{"formula": "clean Ru(0001) surface", "case": "reaction Hf(NEtMe)4 → Hf(NEtMe)3* + NEtMe* (Hf(NEtMe)4 = tetrakis(ethylmethylamido)hafnium) at a full inhibitor layer of acetic acid (bound by AcOH → C2H3O2* + ½ H2; 7.6 per nm²), less one molecule per cell,, 1.57 nm² cell, gas at 10 Pa", "xc": "transition-state theory on r²SCAN+rVV10", "remark": "not checked against measurements; from a constrained structure, not a true saddle; the final products' energy is unknown; with estimated vibrations", "log10 of the net rate per site in s⁻¹, ignoring competing reactions (150 °C)": -39.9, "log10 of the net rate per site in s⁻¹, ignoring competing reactions (250 °C)": -33.6, "log10 of the net rate per site in s⁻¹, ignoring competing reactions (350 °C)": -29.3}
{"formula": "Al(C2H5)Cp adsorbed on Al/Ir-terminated IrAl(110)", "xc": "optB88-vdW//rev-vdW-DF2", "remark": "the same calculation in rev-vdW-DF2 missed its lab check", "formation energy (against Al(s), CH4(g) and H2(g)) [eV]": 4.07}
{"formula": "P21/c Hf0.5Zr0.5O2 with 6.25% of the cations replaced by Ga, charge-balanced by O vacancies at 1.56% site concentration", "case": "clamped to the polar phase's (111) plane at -2% biaxial strain, in its own lowest orientation, one quasi-random Hf15Zr15Ga2O63 cell", "xc": "r²SCAN+rVV10", "remark": "the monoclinic phase is strongly distorted", "effective coordination number of Ga": 4.8, "mean bond length of Ga [Å]": 1.948, "effective coordination number of Hf": 6.3, "mean bond length of Hf [Å]": 2.109, "effective coordination number of Zr": 6.2, "mean bond length of Zr [Å]": 2.117}
{"formula": "Zn/Zr co-substituted wurtzite AlN with cation-site fractions of 16.7% Zn and 16.7% Zr", "case": "stress-free, one quasi-random Al32Zn8Zr8N48 cell", "xc": "LDA", "remark": "the same calculation in r2SCAN+rVV10 missed its lab check", "optical permittivity perpendicular to c": 5.68, "optical permittivity along c": 5.90}
{"formula": "HI(g) + e⁻ → I⁻(g) + H(g)", "xc": "B2GP-PLYP-D3(BJ)//ωB97X-D3(BJ)", "remark": "not checked against measurements", "thermochemical threshold energy at 0 K [eV]": -0.05}
{"formula": "gas-phase ion-pair formation e⁻ + Zr(NMe2)3 → Zr(NMe2)2⁺ + NMe2⁻ + e⁻", "xc": "B2GP-PLYP-D3(BJ)//ωB97X-D3(BJ)", "remark": "not checked against measurements", "thermochemical threshold energy at 0 K [eV]": 8.88}
{"formula": "aniline adsorbed on amorphous InGaZnO4 with 6.9 OH per nm²", "case": "coverage 0.86 per nm², intact", "xc": "rev-vdW-DF2//r²SCAN+rVV10", "remark": "not checked against measurements; one small patch, and a learned potential made the glass; the surface is metastable, as it has a lower form", "adsorption energy (negative if bound) [eV]": -0.99}
{"formula": "reaction NiCp(NO)(g) + 2 SiH3CH3(g) → NiSi2(s) + CpH(g) + HCHO(g) + 3/2 H2(g) + CH3(g) + NH3(g)", "xc": "RPBE//rev-vdW-DF2", "remark": "this method missed its lab check, putting depositions too far uphill", "electronic reaction energy [eV]": 0.04, "reaction free energy with each gas at 1 bar (200 °C) [eV]": -1.46, "reaction free energy with each gas at 1 bar (300 °C) [eV]": -1.77, "reaction free energy with each gas at 1 bar (400 °C) [eV]": -2.08}
{"formula": "amorphous HfO2 with 6.7 OH per nm²", "case": "reaction O-H* + Hf(MeCp)2Me(OMe) → O-Hf(MeCp)2Me* + MeOH (Hf(MeCp)2Me(OMe) = methoxo(methyl)bis(methylcyclopentadienyl)hafnium) at a full inhibitor layer of acetylacetone (enol) (bound by Hacac + OH* → C5H7O2* + H2O; 3.3 per nm²), less one molecule per cell,, 1.19 nm² cell", "xc": "r²SCAN+rVV10", "remark": "not checked against measurements; a surface atom is drawn up, over an unknown barrier; one patch of a glass that a learned potential made", "reaction energy (from the separated reactants to the separated products) [eV]": 0.61}
{"formula": "single iridium adatom on copper (111) subjected to 1.5% in-plane biaxial compression", "xc": "RPBE", "remark": "the same calculation in r2SCAN+rVV10 missed its lab check on metal adatoms", "adsorption energy from the free atom (negative if bound) [eV]": -3.558}
{"formula": "amorphous-phase Ga2O3", "case": "O atom (bonded to 3 Ga; 3.12 Å from the defect) at an O vacancy holding one H (charge -1; as H on metal; the missing O was bonded to 3 Ga; nearest metals Ga at 1.3 Å, Ga at 1.6 Å, Ga at 2.6 Å, Ga at 3.5 Å and Ga at 3.5 Å)", "xc": "r2SCAN", "remark": "not checked against measurements; a learned potential made the glass; metals trap two of the electrons, and in HSE06 such forms are almost never as stable as charge +1; without the cell's charged background, about 0.2 eV higher per unit of positive charge; with the core hole its sign may differ", "initial-state O 1s binding-energy shift (relative to its element's mean in the defect-free film) [eV]": 0.09, "initial-state O 1s binding-energy shift (relative to the same atom without the defect) [eV]": -0.25}
{"formula": "interstitial O at the asymmetric 40.5° grain boundary (5 -14 3)/(-5 -13 6) (Σ23) in bcc Mo", "case": "site ranked 63 of 86 from the most stable by a learned potential, 0.66 solute atoms per nm²", "xc": "r2SCAN", "remark": "not checked against measurements; it moved off that site as it relaxed", "segregation energy from its most stable site in bulk Mo (negative if bound) [eV]": -1.56}
{"formula": "an isolated pair of neutral Zn and Hf atoms", "case": "lowest electronic state found, spin-unrestricted", "xc": "scalar-relativistic r²SCAN", "expectation value of S² (0.35 Å apart)": 2.38, "expectation value of S² (0.4 Å apart)": 2.05, "expectation value of S² (0.45 Å apart)": 2.01, "expectation value of S² (0.5 Å apart)": 2.01, "expectation value of S² (0.6 Å apart)": 6.01, "expectation value of S² (0.7 Å apart)": 6.02}
{"formula": "wurtzite AlN", "sg": "P63mc", "case": "P on N's site, charge +1, spin 1/2, about C3v symmetry, nucleus: Al with 4 N at 1.90 to 1.91 Å, 3.1 Å from the atom with the most spin", "xc": "PBEsol on HSE06 geometries", "remark": "the isotropic part lacks core polarization", "isotropic ²⁷Al hyperfine coupling a [MHz]": 9.67, "axial ²⁷Al hyperfine coupling b (A∥ = a + 2b) [MHz]": 0.31}
{"formula": "gas-phase dissociative ionization e⁻ + 4-CF3C6H4NH2 → C7H5F3N⁺ (SMILES [NH]c1ccc(C(F)(F)F)cc1) + H + 2 e⁻", "case": "parent molecule: 4-(trifluoromethyl)aniline", "xc": "ωB97M-V//ωB97X-D3(BJ)", "thermochemical threshold energy at 0 K [eV]": 12.40}
{"formula": "Si(111):H with a single H on every topmost Si atom", "case": "O atom (in H2O4Ru; bonded to H and Ru, and to Si of the surface; one of 2 alike) of reacted RuO4 (split into Ru (on Si), 2 × OH (with H from the slab, on Si) and 2 × O (on Si)), coverage 0.87 per nm²", "xc": "HSE06 ΔSCF on r²SCAN+rVV10 geometries", "remark": "not checked against measurements; other products may be lower", "core-level O 1s binding-energy shift (relative to O bonded to Ru in gaseous RuO4) [eV]": -1.98}
{"formula": "zinc-blende GaAs", "sg": "F-43m", "case": "interstitial As, charge -1", "xc": "r2SCAN", "Bader charge of Ga (mean over 2 atoms 4.5 Å from the defect's centre) [e]": 0.67, "Bader charge of Ga (mean over 2 atoms 4.6 Å from the defect's centre) [e]": 0.67}
{"formula": "the gas-phase ion-pair formation e⁻ + SiMe2(NHMe) → SiMe(NHMe)⁺ + CH3⁻ + e⁻", "xc": "CCSD(T)//ωB97X-D3(BJ)", "remark": "not checked against measurements", "thermochemical threshold energy at 0 K [eV]": 9.71}
{"formula": "gas-phase ion-pair formation e⁻ + HfF4(thf) → HfF3(thf)⁺ + F⁻ + e⁻", "case": "thf: tetrahydrofuran", "xc": "ωB97M-V//ωB97X-D3(BJ)", "remark": "not checked against measurements", "thermochemical threshold energy at 0 K [eV]": 9.02}
{"formula": "CH2C(C)N adsorbed on Si-terminated hexagonal MoSi2(10-11)", "xc": "rev-vdW-DF2", "net Bader charge on the adsorbate [e]": -3.09, "work function change on adsorption (one adsorbate per 1.07 nm²) [eV]": -0.36, "highest harmonic wavenumber of the adsorbate [cm-1]": 3039}
{"formula": "SrZn2Ge2", "sg": "I4/mmm", "case": "r2SCAN structure", "xc": "HSE06", "ballistic conductance per area (across the (001) plane) [×10¹⁵ S/m²]": 0.191, "ballistic conductance per area (across the (100) plane) [×10¹⁵ S/m²]": 0.243, "ballistic conductance per area (across the (110) plane) [×10¹⁵ S/m²]": 0.238, "ballistic conductance per area (across the (101) plane) [×10¹⁵ S/m²]": 0.240, "ballistic conductance per area (across the (111) plane) [×10¹⁵ S/m²]": 0.237}
{"formula": "non-crystalline In–Ga–Zn oxide with [In]:[Ga]:[Zn] = 1:1:2", "case": "In atom (bonded to 6 O at 2.01 to 2.41 Å), defect-free, quenched sample 5", "xc": "HSE06 on r²SCAN geometries", "remark": "such values missed their lab check, which had only other elements; a learned potential made the glass; the sign means little, as η is near 1", "quadrupole coupling C_Q of ¹¹⁵In [MHz]": 295}
{"formula": "initially bare W(110), after adsorbing 10.6 F per nm²", "case": "reaction F(g) → F(surface), 0.85 nm² cell", "xc": "rev-vdW-DF2//r²SCAN+rVV10", "remark": "r2SCAN+rVV10 missed its lab check", "mean reaction energy (from zero up to this coverage) [eV]": -5.10}
{"formula": "Pt(111) at a terrace loading of 3.7 Cl/nm²", "case": "etch step *PtCl3 + *Cl → PtCl4(g) (the Pt is an adatom, and takes Cl from the terrace), 1.07 nm² cell", "xc": "transition-state theory on r²SCAN+rVV10", "remark": "not checked against measurements; a higher saddle may lie on the way; its electronic state is in doubt; the products lie above the transition state", "log10 of the rate constant of crossing the barrier in s⁻¹ (25 °C)": 4.1, "log10 of the rate constant of crossing the barrier in s⁻¹ (250 °C)": 7.8, "log10 of the rate constant of crossing the barrier in s⁻¹ (600 °C)": 9.8}
{"formula": "aqueous cleavage of the Si-O bond of Si(OSiH3)2(CH3)-OSiH3 (a cluster model of a low-k organosilicate) by acetic acid", "case": "3 further explicit waters, etchant at 1 mol/L, direct path with no adduct", "xc": "LC-ωPBE-D3(BJ)/SMD//B3LYP-D4", "remark": "this method missed its lab check; the change with temperature is unreliable", "log10 of the Eyring rate per bond in s⁻¹ (80 °C, 1 mol/L of etchant)": -2.8}
{"formula": "gas-phase ligand exchange Cu(iPr-amd) + SiH3N(CH3)2 → Cu(N(CH3)2) + SiH3N(C(CH3)(NCH(CH3)2))(CH(CH3)2)", "case": "iPr-amd: N,N'-diisopropylacetamidinate", "xc": "ωB97M-V//ωB97X-D3(BJ)", "remark": "not checked against measurements", "reaction enthalpy at 298 K [kJ/mol]": 84.8, "Gibbs energy of reaction at 100 °C and 1 bar [kJ/mol]": 87.8, "Gibbs energy of reaction at 200 °C and 1 bar [kJ/mol]": 88.3, "Gibbs energy of reaction at 300 °C and 1 bar [kJ/mol]": 88.8, "Gibbs energy of reaction at 400 °C and 1 bar [kJ/mol]": 89.3}
{"formula": "ligand redistribution SiHCl3(g) + SiH2I2(g) → SiCl3I(g) + SiH3I(g)", "xc": "CCSD(T)//ωB97X-D3(BJ)", "remark": "not checked against measurements; its basis overbinds saddles with such heavy atoms, so the barrier is probably too low", "activation enthalpy at 298 K (from separated reactants, singlet path) [kJ/mol]": 204.1}
{"formula": "Si2H6 adsorbed on bare Ni(111)", "case": "coverage 1.20 per nm², intact", "xc": "r²SCAN+rVV10", "remark": "partly dissociated, with a bond stretched by over 18%; at best metastable, as a reacted form is lower in r2SCAN+rVV10", "deformation energy of the surface [eV]": 0.26, "deformation energy of the adsorbate [eV]": 3.65, "interaction energy of the deformed adsorbate and surface [eV]": -7.73, "nonlocal dispersion term of the adsorption energy [eV]": -0.53}
{"formula": "α-gallium mononitride", "case": "pair made of a N vacancy and a P atom occupying a N lattice site, charge 0, spin 1/2, about Cs symmetry, nucleus: P with 4 Ga at 2.21 to 2.26 Å, part of the defect, 3.57 Å from the atom with the most spin", "xc": "HSE06", "net spin on the atom (in its Voronoi cell) [electrons]": -0.005, "net s spin on the atom (in its PAW sphere) [electrons]": -0.001, "net p spin on the atom (in its PAW sphere) [electrons]": -0.003}
{"formula": "vitreous MgSiO3", "case": "reaction Si-O + NH3 → Si-NH2 + H-O of one molecule with one Si-O bond, at one 1.65 Å bond picked for a low transition state, with the attacked Si bonded to 4 O, and the leaving O to 1 Si and 2 Mg at angles of 93° and 113° to the bond, with the molecule beside it, before it reacts", "xc": "r²SCAN+rVV10", "remark": "a learned potential made the glass; other bonds change too", "Bader charge of the attacked Si [e]": 3.21, "Bader charge of the leaving O [e]": -1.64, "Bader charge of the molecule's N [e]": -1.41, "Bader charge of the transferred H [e]": 0.43}
{"formula": "amorphous AlF3", "case": "reaction Al* + 3 F* + 3 Ga(NMe2)3(g) → Al vacancy + Al(NMe2)3(g) + 3 GaF(NMe2)2(g) at a top Al atom (originally bonded to 5 F), 1.39 nm² cell", "xc": "r²SCAN+rVV10", "remark": "this method missed its lab check on which materials etch; one site of one small amorphous model", "overall reaction energy per atom removed [eV]": 5.36}
{"formula": "uncharged aqueous species [Ge(H2PO4)(OH)3(H2O)]", "case": "trigonal bipyramidal, singlet, ligand bound by 1 phosphoryl O, protonated at phosphoryl O ×2; ligand, in any protonation state: phosphate", "xc": "B3LYP-D4/C-PCM with no outer waters", "highest harmonic wavenumber [cm-1]": 3790}